First-principles data

We ran r2SCAN on LiSm2IrO6 [P21/c] and found that its bulk modulus B is 132 GPa. We ran r²SCAN+rVV10 on ordered CuMg2.5Cd1.5I9 [P321, trigonal] and found that its total magnetic moment per atom is 0.00 μB per atom. We ran r2SCAN on a (010)-oriented surface of lanthanum titanium oxynitride [Ima2, orthorhombic] and found that its VBM depth below vacuum is 5.10 eV. When NiGe [Cmcm] is calculated with r2SCAN, the vF (rms) is 6.43 10⁵ m/s, the plasma frequency for light polarized along a is 6.39 eV, the ħω_p,b is 4.87 eV and the Drude plasma frequency for E ∥ c is 6.63 eV. When Ca2CrHf4V2Si3O24 [C2, monoclinic] is calculated with r2SCAN, the bulk modulus B is 109 GPa. We ran r2SCAN on NaPbMgInSe4 [P2/m, monoclinic] and found that its theoretical density is 5.83 g cm⁻³, its atomization energy per atom is 3.27 eV per atom and its electronic DOS g(EF) is 0.009 per eV per atom. We ran G0W0 with spin-orbit coupling on Ba3Ti3O6(BO3)2 [P-62m] and found that its computed band-gap energy is 4.17 eV. When the lead gallium oxide PbGa2O5 [C2/c, monoclinic] is calculated with HSE06, the computed lowest direct bandgap is 2.60 eV and the theoretical density is 7.82 g cm⁻³. We ran r2SCAN on the potassium cobalt telluride KCo2Te2 [Cmmm, orthorhombic] and found that its volume is 25.3 Å³/atom. When calcium metagermanate [Pnma, orthorhombic] (temperature: 300, grain: 20) is calculated with Boltzmann equation in PET-MAD, on a structure that the potential relaxed and DFT didn't, the mean phonon thermal conductivity κph at 300 K and 20 nm grain size from the Boltzmann transport equation with a machine-learned interatomic potential is 4.68 W/(m·K). When ordered Hg0.5Zn0.5Ga2O4 [F-43m, cubic] (temperature: 300, bands: hse06, carriers: electrons, doping: 19) is calculated with phonons at Γ and the response to a field (r²SCAN), the static relative permittivity supplied to AMSET is 12.6 and the effective polar-optical-phonon (POP) energy is 64 meV. We ran r2SCAN on the iron ruthenium silicide FeRu3Si4 [R3, rhombohedral] and found that its volume is 12.5 Å³/atom. When the scandium hafnium tantalum boride Sc3Hf2TaB12 [P6/mmm, hexagonal] is calculated with r2SCAN, the formation energy is -0.99 eV per atom. When LiMgTa2O4F [P-6c2, hexagonal] is calculated with r2SCAN, the volume is 10.7 Å³/atom. We ran r²SCAN+rVV10 on the aluminum iridium selenide AlIrSe3 [R-3, rhombohedral] and found that its formation energy is -0.58 eV per atom. We ran LDA on the (111) surface of FeSe2 [Pa-3] (no spin) and found that its E_surf is 1.35 J m⁻².